Simulation summary

Q: What does DD-PBE0 on HSE06 geometries give for the Zr(Al)–Zn(Al) complex in aluminum nitride (charge -1, spin 1/2, about Cs symmetry, nucleus: Al with 4 N at 1.86 to 1.91 Å, 3.32 Å from the atom with the most spin, mean of 2 alike)?
A: The quadrupole coupling eQVzz/h of ²⁷Al is -3.43 MHz and the net spin on the atom (in its Voronoi cell) is 0.011 electrons.